DFT results

Pt on C's site in 3C-SiC [F-43m] (charge +2, no free-carrier scattering, 1e20 defects/cm³) was studied in HSE06 (partly with r2SCAN force constants) + T-matrix and Boltzmann transport (remark: the same calculation in r2SCAN missed its lab check on dopants that give free carriers; the defect's scattering is probably a little low; from a small supercell, whose images affect the defect strongly), where its mean defect scattering rate of 2 THz phonons equals 25 ns⁻¹, its mean defect scattering rate of 3 THz phonons equals 100 ns⁻¹, its mean defect scattering rate of 4 THz phonons equals 27 ns⁻¹, its mean defect scattering rate of 6 THz phonons equals 35 ns⁻¹, its mean defect scattering rate of 8 THz phonons equals 100 ns⁻¹ and its mean defect scattering rate of 12 THz phonons equals 120 ns⁻¹.